Computed values

| formula | symmetry | case | functional | remark | diffusion activation energy at the equilibrium vacancy concentration under Rh-rich conditions [eV] | diffusion activation energy at the equilibrium vacancy concentration under Al-rich conditions [eV] |
|---|---|---|---|---|---|---|
| cubic RhAl | Pm-3m, #221 | vacancy-mediated migration of Bi, substitutional on the Al site, paired with an Al vacancy, chemical potentials limited by the elemental phases or spontaneous vacancy formation, competing compounds neglected | r2SCAN | this method missed its lab check; an upper bound; diffusion in real samples may be far faster | 1.43 | 3.22 |